First-principles data

Ta2NbV2C5 [Immm], (001)-oriented surface, 7.7 Å thick film / r²SCAN (remark: doubtful: it includes the strain energy of another functional's geometry) / surface energy per unit area: 3.6 J m⁻²
CuSr2O3 [Immm], (001)-oriented surface, 18.8 Å thick film / SevenNet-l3i5 (machine-learned potential) / surface energy per unit area: 0.6 J m⁻²
Ga3PAs2 [Imm2], (010)-oriented surface, 17.8 Å thick film / r²SCAN / surface energy per unit area: 0.7 J m⁻²
V2MnCoSb2 [R3m], (11-20) surface, 4.1 Å film / PBE (remark: doubtful) / surface energy per unit area: 1.6 J m⁻²
ordered Sn0.5Si0.5O2 [Cmmm], (010)-oriented surface, 9.6 Å thick film / PET-OMAD-S+D3(BJ) (machine-learned potential) / surface energy per unit area: 1.7 J m⁻²
PdHfSi [Pnma], (001)-oriented surface, 15.2 Å thick film / PET-OMat-S (machine-learned potential) / surface energy per unit area: 2.1 J m⁻²
BiPdHf [I4mm], (110)-oriented surface, 11.9 Å thick film / PBEsol (remark: doubtful: it includes the strain energy of another functional's geometry) / surface energy per unit area: 1.2 J m⁻²
antifluorite Be2B, (111)-oriented surface, 7.9 Å thick film / PBEsol / surface energy per unit area: 1.9 J m⁻²